At the HISS level, MoN₂F₄ (P1̄) (under uniaxial strain of +1.6% in the [100] direction) shows a largest atomic spin magnetic moment of 1.237 μB.
According to hybrid DFT (HSE06), Fe₂Sb₂O₇ (C2/m) (remark: not the ground state) has a largest atomic spin magnetic moment of 3.701 μB.
According to DFT (LDA), Cs₂AlVTe₄ (C2) has a largest atomic spin magnetic moment of 1.883 μB.
According to DFT (r2SCAN), CoZnSn₂O₆ (R3) has a largest atomic spin magnetic moment of 2.633 μB.
According to mBEEF, Sc₂CrAuC (P4/mmm) (under an applied pressure of 4 GPa) (remark: doubtful: differences from other cells or methods may come from unequal k-meshes, smearings or other settings) has a largest atomic spin magnetic moment of 2.779 μB.
At the r2SCANh level, V3GaO8 (Cm) (-2.4% uniaxial strain along [010]) (remark: doubtful: the cell isn't fully relaxed) shows a largest atomic spin magnetic moment of 0.756 μB, a total energy per atom referenced to zero strain of 4.939 meV atom⁻¹ and a uniaxial stress (tension positive) of -5.477 GPa.
At the r2SCAN+rVV10 level, NiAgC₄N₄ (Cmcm) shows a largest atomic spin magnetic moment of 0.563 μB.
According to DFT (r2SCAN), Rb₂CrH₅ (P4/mmm) (remark: not the ground state) has a largest atomic spin magnetic moment of 2.354 μB.